First-principles data

N on O's site with added H near the interface of amorphous Al2O3 on β-Ga2O3(-201) (3.3 Å into the β-Ga2O3 from interface 1) was studied in TASK (remark: one site in one model; a metastable level in HSE06; the passivant doesn't stay bonded at the defect; its depth differs with its charge; the same calculation in HSE06 missed its lab check), where its (+4/+3) charge-state transition level above the valence-band edge of β-Ga2O3 equals 0.39 eV.